Computed values

## initially bare GaAs(110), after adsorbing 1.5 F per nm², 1.35 nm² cell
r2SCAN+rVV10 results
remark: a rebuilt layer, which a real surface needn't reach; from a provisional projection
average F–Ga ICOHP of added F bonded to 2 Ga: -4.31 eV
ICOBI_avg (F–Ga) for added F with 2 F–Ga bonds: 0.41

## GaN(10-10), with one F on each top Ga and one H on each top N, after replacing 2.0 N per nm² by 3 F each, 0.99 nm² cell
r2SCAN+rVV10 results
remark: a rebuilt layer, which a real surface needn't reach; from a provisional projection
average F–Ga ICOHP of added F bonded to 2 Ga: -4.28 eV
ICOBI_avg (F–Ga) for added F with 2 F–Ga bonds: 0.37